Simulation summary

Task: estimate the r2SCAN with independent particles and HSE06's gap, at long wavelengths result for Br6 Hf1 In1 Li1 (space group R3) (gap: HSE06, wavelength: 589, thickness: 500).
Answer: long-wavelength refractive index (IPA) 2.01 and independent-particle birefringence Δn in the long-wavelength limit 0.095

Q: What does r2SCAN with independent particles and r2SCAN's gap, at long wavelengths give for tetragonal zircon BiVO4 (space group I41/amd) (gap: own, wavelength: 589, thickness: 500)?
A: The long-wavelength refractive index (IPA) is 2.41 and the independent-particle birefringence Δn in the long-wavelength limit is 0.282.
In experiments on BiVO4 (phase not stated), the refractive index is 2.45 (single crystal, at 670 nm, mean refractive index).

Task: estimate the r2SCAN+rVV10 with independent particles and HSE06's gap, at long wavelengths result for Ag1 Au1 Cs3 I5 (space group Cc) (gap: HSE06, wavelength: 1550, thickness: 500).
Answer: long-wavelength refractive index (IPA) 1.99 and independent-particle birefringence Δn in the long-wavelength limit 0.065

Task: estimate the r2SCAN with independent particles and HSE06's gap, at long wavelengths result for Cl6 I2 Na1 Nb1 (space group P$\bar{1}$) (gap: HSE06, wavelength: 620, thickness: 500).
Answer: long-wavelength refractive index (IPA) 2.20 and independent-particle birefringence Δn in the long-wavelength limit 0.463